Simulation summary

With PBEsol+DMFT, we obtain for a neutral Fe-on-Ga antisite defect in Fe6GaIr (space group R-3m, no. 166) (supercell size: 32 atoms) a largest long-lived d-shell local moment in the paramagnetic state of 2.312 μB and a largest instantaneous d-electron local moment of 2.633 μB.
Calculations on Ti4NbGa3 (space group I4/mcm) with PBEsol+DMFT yield a largest long-lived d-shell local moment in the paramagnetic state of 0.309 μB, a largest instantaneous d-electron local moment of 1.737 μB and a mass enhancement m*/m of 1.292.
With PBEsol+DMFT, we obtain for a neutral Zn-site vacancy in O6RuSr2Zn (space group I4/m, no. 87) (supercell size: 40 atoms) a largest long-lived d-shell local moment in the paramagnetic state of 1.488 μB and a largest instantaneous d-electron local moment of 2.109 μB.
Calculations on Ba2NiSbO6 (space group Fm-3m) with PBEsol+DMFT yield a largest long-lived d-shell local moment in the paramagnetic state of 0.704 μB, a largest instantaneous d-electron local moment of 1.412 μB and a mass enhancement m*/m of 2.502.
With PBEsol+DMFT, we obtain for Au7Mn (space group I4/mmm, no. 139) a largest long-lived d-shell local moment in the paramagnetic state of 3.902 μB and a largest instantaneous d-electron local moment of 3.970 μB.
Calculations on AlNi4PPd (space group P4/mmm, no. 123) with PBEsol+DMFT yield a largest long-lived d-shell local moment in the paramagnetic state of 0.026 μB and a largest instantaneous d-electron local moment of 0.983 μB.
With PBEsol+DMFT, we obtain for Fe2VZn3 (space group P4/mmm, no. 123) a largest long-lived d-shell local moment in the paramagnetic state of 1.928 μB and a largest instantaneous d-electron local moment of 2.351 μB.
With PBEsol+DMFT, we obtain for Co substituting for Sn in IrSn2 (space group Fm-3m) (1 in 16) a largest long-lived d-shell local moment in the paramagnetic state of 1.366 μB and a largest instantaneous d-electron local moment of 1.826 μB.